First-principles data

When a two-dimensional crystal of ordered Cd0.5Zn0.5Cl2 is calculated with HSE, the E_vac − E_CBM is 3.35 eV.
We ran GGA-PBE on CdMn3S4 in P-3m1 (under 1.5 GPa) and found that its maximum site-projected spin moment is 4.131 Bohr magnetons, its density of states within about 0.2 eV of the Fermi energy is 0.050 states/eV per atom and its spin polarization around the Fermi energy is 1.97 %.